Simulation summary

## Cu5Al4 (space group I4/mmm)
AM05 results
near-Fermi-level density of states (DOS, window half-width ≈ 0.4 eV): 0.309 states/eV per atom

## 2H-CrS2, neutral sulfur self-interstitial, 24-atom cell
r2SCAN+rVV10 results
maximum change in position of a host atom: 1.344 Å

## ZrTiAg (space group I4mm)
LDA results
calculated band-gap energy: 0.00 eV

## Mg2LaY2 (space group Cmcm), (001) surface, 5.5 Å film
PBEsol results
surface energy γ: 0.92 J/m^2